La2FeO4 [I4/mmm] | PET-OMat-S (machine-learned potential) | arithmetic mean of the Voigt and Reuss shear moduli: 47.18 GPa | Hill-averaged Young's modulus: 124.7 GPa | highest Gamma-point phonon wavenumber of the calculated cell: 673.6 cm-1 | Poisson's ratio (Hill): 0.321 | longitudinal wave speed cL in a polycrystal: 5.138 km s⁻¹ | transverse acoustic velocity vT in polycrystalline form: 2.639 km s⁻¹